DFT (PBE) gives HfZrTi2Se8 in Amm2 (remark: doubtful) a DOS within ~0.4 eV of EF of 0.322 states/eV per atom. DFT (PBEsol) gives Lu4Sb3P in Pm-3m a calculated electronic band gap of 0.00 eV. DFT (PBEsol) gives LiMgO2 in P4/mmm (at 10 GPa) a DOS within ~0.2 eV of EF of 0.608 states/eV per atom, a Fermi-surface average of vF of 3.176 10⁵ m/s, a C11 of 395.5 GPa, a C12 of 100.2 GPa, a C13 of 57.38 GPa and a C33 of 80.67 GPa. DFT (PBE) predicts that cinnabar-type CdTe in P3121 (-3% biaxial strain in the (10-10) plane) has a direction-averaged in-plane stress σip (positive for tension) of -2.102 GPa. DFT (PBEsol) gives Sc2ZnSn in P4/mmm (on the lattice of Sc2ZnPb) a lowest optical-branch frequency at the BZ center (negative for an imaginary mode) of 99.35 cm⁻¹. SevenNet-0 (machine-learned potential) predicts that CrFeHgZn in P4mm (at 2 GPa) (remark: not the ground state) has a volume per atom of 14.5 Å³/atom. MACE-MPA-0 (machine-learned potential) predicts that TiNbCSi in R3m has a modulus of rigidity (Hill average) of 67.55 GPa, an isotropic Young's modulus in the Voigt–Reuss–Hill (VRH) scheme of 178.1 GPa, a C11 of 281.4 GPa, a C12 of 126.5 GPa, a C13 of 109.2 GPa and a C33 of 226.4 GPa. MACE-MPA-0 (machine-learned potential) gives W4VN5 in I4/m (at 3 GPa) a volume per atom of 10.0 Å³/atom. DFT (PBE) predicts that Ni2Cu3 in C2/m (+2.4% biaxial strain in the (001) plane) (remark: doubtful) has a DOS within ~0.2 eV of EF of 0.779 states/eV per atom. mBJ predicts that InAlSb2 in P-4m2 (+1% uniaxial strain along [100], other dimensions held) (remark: doubtful) has an electron band mass of 0.08 m_e. DFT-LDA predicts that rutile MnO2 (remark: not the ground state) has a net spin moment of 0.60 μB/atom. DFT (PBE) predicts that CuGaO2 in R3m (at 6 GPa) has a volume change of -5.307 %. DFT (PBE) predicts that Ga3LuO6 in Cm has a volume per atom of 12.6 Å³/atom. DFT (PBE) predicts that Ta3W4Ag in Pm (at 15 GPa) has a volume per atom of 16.1 Å³/atom. MACE-MPA-0 (machine-learned potential) gives W2MoO9 in Cmmm (remark: without LO-TO splitting) an ω_max(Γ) of 926 cm⁻¹. DFT (PBEsol) predicts that HfSi2O6 in C222 (remark: doubtful) has a harmonic mean of the directional hole effective masses of 2.193 m_e.